crystal; space group; system; expt.; functional; remark; electron effective mass [m_0]
ordered In0.5Ga0.375Al0.125N; P-4; (001) in-plane biaxial strain of +3%, no out-of-plane cell relaxation; -; PBEsol; -; 0.05
ottemannite Sn2S3; -; (010) in-plane biaxial strain of +3%, no out-of-plane cell relaxation; -; rVV10; doubtful; 0.63
SnHfSi2O8; Cm; -; -; WC; -; 0.40
ordered ZnS0.5Se0.5; P3m1; +1% isotropic strain within the (0001) plane; -; r²SCAN; -; 0.17
HfNiSi; F-43m; -; -; PBE; -; 0.63
Ge2Sc2Te5; P-3m1; -; -; GLLB-SC; -; 0.53
SiO2; Pccn; -; SiO2 (amorphous): electron mass 0.5 m_e (film, tunnelling effective mass, thermally grown thin oxide, Fowler-Nordheim tunnelling); r²SCAN; -; 0.52
NaBiNH; R3m; -; -; rev-vdW-DF2; -; 0.60
InGaO3 (indium gallium oxide); Cm; uniaxially strained by +1% along [010]; -; r²SCAN; -; 0.21
MgZn4S5; R3m; +3% biaxial strain in the (0001) plane; -; LDA; -; 0.17
K2AgSbS4; Fddd; -; -; revPBE; -; 0.49
Al3PAsSb; P3m1; -; -; LDA; -; 0.33